Formula & Case & Functional & Remark & Result \\
\hline
2-atom iridium cluster adsorbed on the α-cristobalite SiO2(101) surface bearing 2.4 trimethylsiloxy and 2.4 OH groups per nm² & most stable configuration found, no reaction with the surface & r2SCAN+rVV10 & this method missed its lab check; may include a change of the surface itself; an atom lies within the surface; rests on an intact structure that is metastable against reacting with the surface & Eb/n relative to isolated adatoms (positive = attractive) 1.00 eV; energy required to detach a single atom from the cluster onto the bare surface as an isolated adatom 2.01 eV; formation energy per atom with respect to bulk metal 4.73 eV; average energy per atom needed to remove all atoms of the cluster from the surface to vacuum as free atoms 2.85 eV \\
Ag ad-cluster of 2 atoms on Ag(111) & most stable configuration found, no reaction with the surface & DFT-PBEsol & the same calculation in r2SCAN+rVV10 missed its lab check & Eb/n relative to isolated adatoms (positive = attractive) 0.08 eV; energy required to detach a single atom from the cluster onto the bare surface as an isolated adatom 0.16 eV; formation energy per atom with respect to bulk metal 0.67 eV; average energy per atom needed to remove all atoms of the cluster from the surface to vacuum as free atoms 2.42 eV \\
Ni_4 cluster on the clean Ta-terminated θ-TaN(0001) surface & most stable configuration found, no reaction with the surface & DFT-PBEsol & the same calculation in r2SCAN+rVV10 missed its lab check & Eb/n relative to isolated adatoms (positive = attractive) 0.07 eV; energy required to detach a single atom from the cluster onto the bare surface as an isolated adatom 0.10 eV; formation energy per atom with respect to bulk metal -0.27 eV; average energy per atom needed to remove all atoms of the cluster from the surface to vacuum as free atoms 5.73 eV; dissociation energy into adsorbed 2-atom and 2-atom clusters 0.22 eV \\
supported Ni_5 cluster on bare TiN(111), Ti-terminated & most stable configuration found, no reaction with the surface & DFT-PBEsol & the same calculation in r2SCAN+rVV10 missed its lab check; includes a change of the slab's own moment; the program warned about an electronic state; the slab's magnetism may be an artefact & Eb/n relative to isolated adatoms (positive = attractive) 0.32 eV; energy required to detach a single atom from the cluster onto the bare surface as an isolated adatom 0.58 eV \\
Ni3 supported on H-capped Si(111), with a single H atom per top-layer Si atom & energetically lowest form found, including reactive binding to the surface & DFT-PBEsol & the same calculation in r2SCAN+rVV10 missed its lab check; an atom lies within the surface; includes the cost of raising sunken adatoms to the surface; it reacts with the surface, and a lower structure may well be missing & Eb/n relative to isolated adatoms (positive = attractive) -0.01 eV \\
Sn_3 on single-layer WSe2 & most stable configuration found, no reaction with the surface & rev-vdW-DF2 & the same calculation in r2SCAN+rVV10 missed its lab check & Eb/n relative to isolated adatoms (positive = attractive) 1.21 eV; energy required to detach a single atom from the cluster onto the bare surface as an isolated adatom 1.84 eV \\
Ti_4 on single-layer WS2 & most stable configuration found, no reaction with the surface & DFT-PBEsol & the same calculation in r2SCAN+rVV10 missed its lab check & Eb/n relative to isolated adatoms (positive = attractive) 1.57 eV; formation energy per atom with respect to bulk metal 1.74 eV; average energy per atom needed to remove all atoms of the cluster from the surface to vacuum as free atoms 4.08 eV \\
Ru_5 on single-layer MoSe2 & most stable configuration found, no reaction with the surface & rev-vdW-DF2 & the same calculation in r2SCAN+rVV10 missed its lab check & Eb/n relative to isolated adatoms (positive = attractive) 1.43 eV; energy required to detach a single atom from the cluster onto the bare surface as an isolated adatom 1.73 eV; formation energy per atom with respect to bulk metal 2.93 eV; average energy per atom needed to remove all atoms of the cluster from the surface to vacuum as free atoms 4.23 eV \\
a 2-atom Ni cluster on bare GaN(10-10) & lowest form found, unreacted with the surface & DFT-PBEsol & the same calculation in r2SCAN+rVV10 missed its lab check & Eb/n relative to isolated adatoms (positive = attractive) 0.55 eV; energy required to detach a single atom from the cluster onto the bare surface as an isolated adatom 1.10 eV; formation energy per atom with respect to bulk metal 1.64 eV; average energy per atom needed to remove all atoms of the cluster from the surface to vacuum as free atoms 3.82 eV \\
Cu(111)-supported Mn2 cluster & most stable configuration found, no reaction with the surface & r2SCAN+rVV10 & this method missed its lab check & Eb/n relative to isolated adatoms (positive = attractive) 0.01 eV; energy required to detach a single atom from the cluster onto the bare surface as an isolated adatom 0.01 eV; average energy per atom needed to remove all atoms of the cluster from the surface to vacuum as free atoms 2.71 eV \\
4-atom nickel nucleus on the clean MgO(100) surface & most stable configuration found, no reaction with the surface & r2SCAN+rVV10 & this method missed its lab check & Eb/n relative to isolated adatoms (positive = attractive) 1.23 eV; energy required to detach a single atom from the cluster onto the bare surface as an isolated adatom 1.77 eV; formation energy per atom with respect to bulk metal 2.08 eV; average energy per atom needed to remove all atoms of the cluster from the surface to vacuum as free atoms 2.76 eV; dissociation energy into adsorbed 2-atom and 2-atom clusters 1.69 eV \\
3-atom rhodium nucleus on the clean InP(110) surface & energetically lowest form found, including reactive binding to the surface & DFT-PBEsol & the same calculation in r2SCAN+rVV10 missed its lab check; an atom lies within the surface; it reacts with the surface, and a lower structure may well be missing & Eb/n relative to isolated adatoms (positive = attractive) 1.05 eV; formation energy per atom with respect to bulk metal 0.30 eV; average energy per atom needed to remove all atoms of the cluster from the surface to vacuum as free atoms 6.38 eV \\
Ru(0001)-supported Nb5 cluster & most stable configuration found, no reaction with the surface & r2SCAN+rVV10 & this method missed its lab check & Eb/n relative to isolated adatoms (positive = attractive) -0.18 eV; energy required to detach a single atom from the cluster onto the bare surface as an isolated adatom -0.24 eV; formation energy per atom with respect to bulk metal 0.07 eV; average energy per atom needed to remove all atoms of the cluster from the surface to vacuum as free atoms 6.69 eV; dissociation energy into adsorbed 3-atom and 2-atom clusters -0.38 eV \\
W(110)-supported Ta2 cluster & most stable configuration found, no reaction with the surface & DFT-PBEsol & the same calculation in r2SCAN+rVV10 missed its lab check & Eb/n relative to isolated adatoms (positive = attractive) 0.24 eV; energy required to detach a single atom from the cluster onto the bare surface as an isolated adatom 0.48 eV; formation energy per atom with respect to bulk metal 0.75 eV; average energy per atom needed to remove all atoms of the cluster from the surface to vacuum as free atoms 8.18 eV \\
2-atom Ir cluster on bare NiSi(010), in the setting Pnma, whose b is the shortest axis & energetically lowest form found, including reactive binding to the surface & RPBE & the same calculation in r2SCAN+rVV10 missed its lab check; may include a change of the surface itself; it reacts with the surface, and a lower structure may well be missing; the thin slab distorts; the surface is metastable, as it has a lower form & Eb/n relative to isolated adatoms (positive = attractive) 0.14 eV; formation energy per atom with respect to bulk metal -0.68 eV; average energy per atom needed to remove all atoms of the cluster from the surface to vacuum as free atoms 7.21 eV \\
Cu_6 adsorbed on 4H-SiC(0001) precovered with 1 ML of H (one atop each topmost Si) & most stable configuration found, no reaction with the surface & rev-vdW-DF2 & the same calculation in r2SCAN+rVV10 missed its lab check; rests on an intact structure that is metastable against reacting with the surface & Eb/n relative to isolated adatoms (positive = attractive) 1.54 eV; formation energy per atom with respect to bulk metal 1.55 eV; average energy per atom needed to remove all atoms of the cluster from the surface to vacuum as free atoms 2.05 eV; dissociation energy into adsorbed 4-atom and 2-atom clusters 2.09 eV; dissociation energy into adsorbed 3-atom and 3-atom clusters 2.57 eV \\